First-principles data

r2SCAN run on In4Al3Sb7 (Imm2), Hg substituting for In (site 2 of 2), 1 in 8 finished: energy of substitution = 1.08 eV
PBEsol run on rhombohedral KTe₃O₆F (R3̄), Ba substituting for K (BaK), 1 in 4 finished: energy of substitution = -1.00 eV
r2SCAN run on cubic NiGaSn (F4̄3m), Ge substituting for Ga (GeGa), 1 in 8 finished: energy of substitution = 0.42 eV
HSE06 run on tetragonal TiTa₂Sb (P4₂/mmc), Hf substituting for Ti (HfTi), 1 in 8 (remark: doubtful: it includes the strain energy of another functional's geometry) finished: energy of substitution = 0.20 eV
SevenNet-l3i5 (machine-learned potential) run on rock-salt ZrN (Fm3̄m), O substituting for N (ON), 1 in 27 finished: energy of substitution = -1.44 eV
PET-OMat-S (machine-learned potential) run on weissbergite (TlSbS₂) (P1̄), As substituting for S (AsS) (site 4 of 4), 1 in 16 finished: energy of substitution = 1.44 eV
rev-vdW-DF2 run on tetragonal BaTeSe₂ (P4mm), Y substituting for Ba (YBa), 1 in 8 (remark: doubtful: it includes the strain energy of another functional's geometry) finished: energy of substitution = 1.01 eV
optB88-vdW run on CsCl-type PdAl, Ga substituting for Al (GaAl), 1 in 16 (remark: doubtful: it includes the strain energy of another functional's geometry) finished: energy of substitution = 0.73 eV
r2SCAN run on Sn2GeSi11 (P1), As substituting for Sn (next to 2 Si and 2 Sn), 1 in 4 finished: energy of substitution = -0.29 eV
r2SCAN+rVV10 run on Ca2RuIrSn4 (Amm2), Ag substituting for Ir, 1 in 4 (remark: doubtful: it includes the strain energy of another functional's geometry) finished: energy of substitution = 1.04 eV
HSE06 run on orthorhombic SrCu₂O₃ (Cmmm), N substituting for O (NO) (3-fold site), 1 in 18 (remark: doubtful: it includes the strain energy of another functional's geometry) finished: energy of substitution = 3.67 eV
LDA run on trigonal GaAl₂N₂P (P3m1), Pb substituting for Al (PbAl) (site 3 of 4), 1 in 16 (remark: doubtful: it includes the strain energy of another functional's geometry) finished: energy of substitution = 3.51 eV
MS2 run on monoclinic Sn₂PtS₆ (C2/m), Cl substituting for S (ClS) (next to 1 Pt and 2 Sn), 1 in 18 (remark: doubtful: it includes the strain energy of another functional's geometry) finished: energy of substitution = 0.41 eV
r2SCAN+rVV10 run on MgHg2Zn5S8 (P3m1), Al substituting for Zn (site 4 of 5), 1 in 15 finished: energy of substitution = 0.42 eV
N12 run on monoclinic La₄N₂Se₃ (C2/c), Cl substituting for Se (ClSe) (14-fold site), 1 in 12 (remark: doubtful: it includes the strain energy of another functional's geometry) finished: energy of substitution = -0.09 eV
PBEsol run on triclinic LaPd₈In₂ (P1̄), Ni substituting for Pd (NiPd) (site 4 of 4), 1 in 24 finished: energy of substitution = 0.86 eV
PET-MAD-S 1.6 (machine-learned potential) run on monoclinic Pt₅Ni₃Ge₇Si (Pm), As substituting for Ge (AsGe) (site 7 of 7), 1 in 21 finished: energy of substitution = 0.23 eV
PET-MAD-S 1.6 (machine-learned potential) run on rhombohedral Ba₈Pd₃Cu (R3̄m), Pt substituting for Pd (PtPd), 1 in 6 finished: energy of substitution = -0.91 eV
PET-OMAD-S+D3(BJ) (machine-learned potential) run on stannite-type Cu₂ZnGeS₄, In substituting for Ge (InGe), 1 in 5 finished: energy of substitution = -0.20 eV
PET-OMat-S (machine-learned potential) run on cubic TiMnCoPt (F4̄3m), Hf substituting for Ti (HfTi), 1 in 8 finished: energy of substitution = -0.06 eV
r2SCAN+rVV10 run on Cs3FeBr5 (I4/mcm), Cl substituting for Br (next to 1 Fe), 1 in 20 finished: energy of substitution = -0.33 eV
LDA run on triclinic GeSi₃C₃Sn (P1), P substituting for C (PC) (site 6 of 6), 1 in 12 (remark: doubtful: it includes the strain energy of another functional's geometry) finished: energy of substitution = -0.08 eV
PBEsol run on tetragonal Ag₃Al₅ (P4mm), Cd substituting for Al (CdAl) (site 5 of 5), 1 in 20 finished: energy of substitution = 0.20 eV
MS1 run on Sn2GeSi2 (P1), Sb substituting for Sn (site 2 of 4), 1 in 12 (remark: doubtful: it includes the strain energy of another functional's geometry) finished: energy of substitution = 0.68 eV
optPBE-vdW run on fluorite-type PtAl2 (Fm-3m), Cr substituting for Al, 1 in 16 (remark: doubtful: it includes the strain energy of another functional's geometry) finished: energy of substitution = 1.81 eV
MACE-MPA-0 (machine-learned potential) run on trigonal Ti₃Mn₈Ga (P3m1), Hf substituting for Ti (HfTi) (next to 12 Mn and 4 Ti), 1 in 9 finished: energy of substitution = 0.28 eV
PBEsol run on tetragonal LaAgIn₅ (P4/mmm), Sr substituting for La (SrLa), 1 in 4 finished: energy of substitution = 0.71 eV
r2SCAN+D3(BJ)-ATM+SOC run on rhombohedral La₂BiS (R3̄m), Sr substituting for La (SrLa), 1 in 14 (remark: doubtful: it includes the strain energy of another functional's geometry) finished: energy of substitution = 0.25 eV
r2SCAN run on InGa5As6 (P-4m2), Zn substituting for Ga (site 3 of 3), 1 in 20 finished: energy of substitution = 0.68 eV
PBEsol run on ferroelectric LiNbO₃, Y substituting for Nb (YNb), 1 in 8 finished: energy of substitution = 3.84 eV
r2SCAN+rVV10 run on six-layer hexagonal BaRuO₃, Mn substituting for Ru (MnRu) (site 2 of 2), 1 in 6 (remark: doubtful: the cells may be in different spin or electronic states, so their differences needn't come from the stated change) finished: energy of substitution = -3.71 eV
r2SCAN run on SnMoO4 (I41md), Ta substituting for Mo, 1 in 4 (remark: not the ground state) finished: energy of substitution = -3.07 eV